Calculated properties

1. initially bare Al(110), then modified (added F: 8.9 per nm²), recoil ejection of AlF from the surface, kick along the outward normal to the group AlF as a whole with ligands that it shared with its neighbours, which has 7 Al-Al and 1 F-Al bonds to the surface and whose Al lies 4.31 Å below the highest atom, 0.90 nm² cell at 0 K, one trajectory after a recoil of 6.032 eV: r2SCAN molecular dynamics rise of the AlF (at 10.34 fs) 0.50 Å, rise of the AlF (at 25.31 fs) 1.07 Å, rise of the AlF (at 43.96 fs) 1.56 Å, rise of the AlF (at 69.39 fs) 2.04 Å, rise of the AlF (at 102.06 fs) 2.52 Å, rise of the AlF (at 144.56 fs) 3.01 Å